First-principles data

LaAuSb (space group P3m1)
functional: rev-vdW-DF2
formation energy from the elements: -0.93 eV per atom

Ag4SiGeTe6 (space group Cm)
functional: r²SCAN
formation energy from the elements: -0.08 eV per atom

cesium gold iodide (Cs3AuI2) (space group I4/mmm)
functional: WC
remark: doubtful: it includes the strain energy of another functional's geometry
formation energy from the elements: -1.17 eV per atom

Mg4S2SeTe (space group C2/m)
functional: HSE06
formation energy from the elements: -1.33 eV per atom

LaAu2Pt3 (space group Cmmm)
functional: vdW-DF2
formation energy from the elements: -0.67 eV per atom

titanium mercury chloride (Ti2HgCl4) (space group C2/m)
functional: LDA
formation energy from the elements: -1.54 eV per atom

Al5P3NSb (space group R3m)
functional: PBEsol
formation energy from the elements: -0.38 eV per atom

ordered Sn0.25Ge0.375Si0.375 (space group R3m)
functional: revTPSS
remark: doubtful: it includes the strain energy of another functional's geometry
formation energy from the elements: 0.11 eV per atom